Formula & Symmetry & Functional & Result \\
\hline
trigonal Na3LaAs2 & P-3m1 & DFT (r2SCAN) & shear modulus 29 GPa; Young's modulus 70 GPa \\
rhombohedral RbAcTe2 & R-3m & hybrid DFT (HSE06) & calculated least direct gap 3.02 eV; density 5.37 g/cm³ \\
tetragonal LiZn2BS4 & I-42m & DFT (r2SCAN) & bulk modulus 75 GPa \\
monoclinic Y2CrO6 & P21/m & DFT (r2SCAN) & density 4.51 g/cm³; cohesive energy 6.23 eV/atom \\